* wurtzite AlN (P63mc), Hf on Al's site next to Hf on Al's site, charge 0, spin 1, about Cs symmetry, nucleus: Al with 4 N at 1.80 to 1.90 Å, 3.28 Å from the atom with the most spin: PBEsol on HSE06 geometries (remark: the ground state is unsure) quadrupole coupling constant CQ(²⁷Al) 3.37 MHz, spin-up minus spin-down electron count in the atom's Voronoi cell 0.021 electrons